DFT results

monoclinic strontium scandium oxide (Sr2Sc2O5) (C2/m, #12)
functional: HISS
volume: 14.6 Å³/atom

tetragonal Hf-Cu-Al compound HfCuAl5 (P4/mmm, #123)
functional: LDA
volume: 15.9 Å³/atom

V2Cr3 (I4/mmm)
functional: r2SCAN+rVV10
volume: 11.9 Å³/atom

RbKCdO2 (I4mm)
functional: r2SCAN
volume: 23.0 Å³/atom